First-principles data

Formula; System; Theory; Remark; Result
Ta-site P in amorphous TaC; mean over sites; PBEsol on r²SCAN geometries; "not checked against measurements; a learned potential made the glass"; substitutional defect formation energy (bulk P and bulk Ta reservoirs) 3.04 eV
Sn in place of one Ti atom 0.4 Å below the Si/Ti-terminated TiSi(210) surface; axes b < c < a, Sn relaxes off the site; RPBE on rescaled rev-vdW-DF2 geometries; the same calculation in rev-vdW-DF2 missed its lab check on pure metals; "substitutional defect formation energy with chemical potentials from solid α-Sn and solid Ti 1.84 eV; segregation energy E_seg with respect to the same type of site at a depth of 5.1 Å (negative if this site is favoured) -2.70 eV"
single Nb-for-Si substitution 2.3 Å deep in the Mo/Si-terminated (110) slab of tetragonal MoSi2; -; BEEF-vdW on rescaled rev-vdW-DF2 geometries; the same calculation in rev-vdW-DF2 missed its lab check on pure metals; "Nb-for-Si substitution energy vs. solid niobium and silicon 1.80 eV; segregation energy E_seg with respect to the same type of site at a depth of 4.5 Å (negative if this site is favoured) -0.51 eV"
Ta-site Na in amorphous Ta4N; mean over sites; DFT-r2SCAN; "not checked against measurements; a learned potential made the glass"; substitutional defect formation energy (bulk Na and bulk Ta reservoirs) 2.75 eV
Ga substituting for one Ti atom at a depth of 5.1 Å in Si/Ti-terminated Ti5Si3(0001); -; rev-vdW-DF2; this method missed its lab check on pure metals; substitutional impurity formation energy (μ_Ga set by gaseous GaH3 minus 3/2 H2, μ_Ti by bulk solid Ti) 0.24 eV
substitutional Ir at a site 1.2 Å below the Cu(110) surface; -; BEEF-vdW on rescaled rev-vdW-DF2 geometries; the same calculation in rev-vdW-DF2 missed its lab check on pure metals; "Ir-for-Cu substitution energy vs. solid iridium and copper 0.31 eV; segregation energy E_seg with respect to the same type of site at a depth of 3.7 Å (negative if this site is favoured) 0.11 eV"
Hf substituted for one Ta atom 0.6 Å beneath the N-terminated (10-11) surface of ε-TaN; -; RPBE on rescaled rev-vdW-DF2 geometries; the same calculation in rev-vdW-DF2 missed its lab check on pure metals; "Hf-for-Ta substitution energy vs. solid hafnium and tantalum -1.32 eV; segregation energy E_seg with respect to the same type of site at a depth of 3.7 Å (negative if this site is favoured) -0.11 eV"
Rh replacing one Ni atom in the topmost atomic layer of the Ni-terminated (100) surface of δ-Ni2Si; axes b < a < c; RPBE on rescaled rev-vdW-DF2 geometries; "the same calculation in rev-vdW-DF2 missed its lab check on pure metals; the clean slab may be magnetic; run without spin, though it may be magnetic"; Rh-for-Ni substitutional energy E_subst (reference states: pure solid Rh, pure ferromagnetic solid Ni) -0.25 eV
Ti-site Li in amorphous TiSi; mean over sites; DFT-r2SCAN; "not checked against measurements; a learned potential made the glass"; substitutional defect formation energy (bulk Li and bulk Ti reservoirs) 1.09 eV
Ta-site La in amorphous Ta39Al14N47; mean over sites; DFT-r2SCAN; "not checked against measurements; a learned potential made the glass"; substitutional defect formation energy (bulk La and bulk Ta reservoirs) 0.90 eV
Rh at one Ti site 4.2 Å deep in the TiN(100) slab; -; r²SCAN+rVV10 on rescaled rev-vdW-DF2 geometries; the same calculation in rev-vdW-DF2 missed its lab check on pure metals; Rh-for-Ti substitution energy vs. solid rhodium and titanium 5.82 eV
H in place of one Pd atom 2.3 Å below the Pd(111) surface; H sits at the side of the vacancy, whose formation is included; r²SCAN+rVV10 on rescaled rev-vdW-DF2 geometries; the same calculation in rev-vdW-DF2 missed its lab check on pure metals; "H-for-Pd substitution energy vs. ½ H2(g) and bulk Pd 0.75 eV; segregation energy E_seg with respect to the same type of site at a depth of 4.5 Å (negative if this site is favoured) -0.16 eV"
Zr-site In in amorphous Cu50Zr50; mean over sites; DFT-r2SCAN; "not checked against measurements; a learned potential made the glass; only 1 site gave a value"; substitutional defect formation energy (bulk In and bulk Zr reservoirs) -0.34 eV
Nb-site Sb in amorphous NbN; mean over sites; PBEsol on r²SCAN geometries; "not checked against measurements; a learned potential made the glass"; substitutional defect formation energy (bulk Sb and bulk Nb reservoirs) 4.15 eV
Zn substituting for one Si atom at a depth of 5.0 Å in Ni/Si-terminated NiSi(010); axes b < a < c; rev-vdW-DF2; this method missed its lab check on pure metals; Zn-for-Si substitution energy vs. solid zinc and silicon 0.70 eV
single Rh_Si defect 5.1 Å beneath the Si-terminated PtSi(011) surface; axes b < a < c; BEEF-vdW on rescaled rev-vdW-DF2 geometries; the same calculation in rev-vdW-DF2 missed its lab check on pure metals; Rh-for-Si substitution energy vs. solid rhodium and silicon 1.42 eV
single Zr-for-Ta substitution in the uppermost atomic plane of Ta(110); -; BEEF-vdW on rescaled rev-vdW-DF2 geometries; the same calculation in rev-vdW-DF2 missed its lab check on pure metals; "Zr-for-Ta substitution energy vs. solid zirconium and tantalum -0.41 eV; segregation energy E_seg with respect to the same type of site at a depth of 4.6 Å (negative if this site is favoured) -0.92 eV"
Ga on Ta's site in amorphous Ta39Al14N47; mean over sites; PBEsol on r²SCAN geometries; "not checked against measurements; a learned potential made the glass"; substitutional defect formation energy (bulk Ga and bulk Ta reservoirs) 2.31 eV
one zirconium atom incorporated on the niobium sublattice of NbSi2 at 0.7 Å below the silicon-terminated (10-12) face; -; BEEF-vdW on rescaled rev-vdW-DF2 geometries; the same calculation in rev-vdW-DF2 missed its lab check on pure metals; "Zr-for-Nb substitution energy vs. solid zirconium and niobium -0.11 eV; segregation energy E_seg with respect to the same type of site at a depth of 4.1 Å (negative if this site is favoured) -0.35 eV"
one rhodium atom incorporated on the tantalum sublattice of TaSi2 at 4.2 Å below the silicon-terminated (10-12) face; -; r²SCAN+rVV10 on rescaled rev-vdW-DF2 geometries; the same calculation in rev-vdW-DF2 missed its lab check on pure metals; Rh-for-Ta substitution energy vs. solid rhodium and tantalum 1.03 eV
one hydrogen atom incorporated on the molybdenum sublattice of Mo3Si at 2.4 Å below the silicon-terminated (110) face; H sits at the side of the vacancy, whose formation is included; rev-vdW-DF2; this method missed its lab check on pure metals; "H-for-Mo substitution energy vs. ½ H2(g) and bulk Mo 1.94 eV; segregation energy E_seg with respect to the same type of site at a depth of 4.1 Å (negative if this site is favoured) -0.14 eV"
Nb in place of one Mo atom 1.4 Å below the Mo(100) surface; -; RPBE on rescaled rev-vdW-DF2 geometries; the same calculation in rev-vdW-DF2 missed its lab check on pure metals; "Nb-for-Mo substitution energy vs. solid niobium and molybdenum -0.21 eV; segregation energy E_seg with respect to the same type of site at a depth of 4.6 Å (negative if this site is favoured) -0.01 eV"
single Mg_Sc defect 2.6 Å beneath the Sc-terminated ScSi(010) surface; axes c < a < b; RPBE on rescaled rev-vdW-DF2 geometries; "the same calculation in rev-vdW-DF2 missed its lab check on pure metals; run without spin, though it may be magnetic"; Mg-for-Sc substitution energy vs. solid magnesium and scandium 1.67 eV
Ti-site Y in amorphous TiB2; mean over sites; RPBE on r²SCAN geometries; "not checked against measurements; a learned potential made the glass"; substitutional defect formation energy (bulk Y and bulk Ti reservoirs) 1.64 eV
one iodine atom incorporated substitutionally on the silicon sublattice of TiSi2 (C54 phase) 0.5 Å below the Si/Ti-terminated (131) surface; axes a < b < c, I relaxes off the site; BEEF-vdW on rescaled rev-vdW-DF2 geometries; "the same calculation in rev-vdW-DF2 missed its lab check on pure metals; metastable, as the impurity lies lower away from the site"; "substitutional formation energy E_f (μ_I from gaseous HI minus 1/2 H2, μ_Si from bulk solid Si) 0.03 eV; segregation energy E_seg with respect to the same type of site at a depth of 4.6 Å (negative if this site is favoured) -2.51 eV"
substitutional Rh at a lattice site 3.4 Å below the ferromagnetic Ni(100) surface; -; RPBE on rescaled rev-vdW-DF2 geometries; the same calculation in rev-vdW-DF2 missed its lab check on pure metals; "Rh-for-Ni substitutional energy E_subst (reference states: pure solid Rh, pure ferromagnetic solid Ni) 0.09 eV; segregation energy E_seg with respect to the same type of site at a depth of 5.2 Å (negative if this site is favoured) 0.00 eV"
Ru-site Ge in amorphous Ru37Ta37N26; mean over sites; DFT-r2SCAN; "not checked against measurements; a learned potential made the glass; only 2 sites gave a value"; substitutional defect formation energy (bulk Ge and bulk Ru reservoirs) -0.12 eV
Ta-site P in amorphous Ta40W35Si25; mean over sites; RPBE on r²SCAN geometries; "not checked against measurements; a learned potential made the glass; only 2 sites gave a value"; substitutional defect formation energy (bulk P and bulk Ta reservoirs) 1.06 eV
W-site Ge in amorphous W50Si20N30; mean over sites; DFT-r2SCAN; "not checked against measurements; a learned potential made the glass"; substitutional defect formation energy (bulk Ge and bulk W reservoirs) 1.50 eV
In on Hf's site in amorphous Hf41Si11N48; mean over sites; PBEsol on r²SCAN geometries; "not checked against measurements; a learned potential made the glass"; substitutional defect formation energy (bulk In and bulk Hf reservoirs) 3.76 eV
single H_Si defect 0.4 Å beneath the Si-terminated ZrSi2(021) surface; axes c < a < b, H sits at the side of the vacancy, whose formation is included; r²SCAN+rVV10 on rescaled rev-vdW-DF2 geometries; the same calculation in rev-vdW-DF2 missed its lab check on pure metals; "H-for-Si substitution energy vs. ½ H2(g) and bulk Si 0.54 eV; segregation energy E_seg with respect to the same type of site at a depth of 5.3 Å (negative if this site is favoured) -1.61 eV"
Ta-site La in amorphous TaC; mean over sites; PBEsol on r²SCAN geometries; "not checked against measurements; a learned potential made the glass"; substitutional defect formation energy (bulk La and bulk Ta reservoirs) 1.61 eV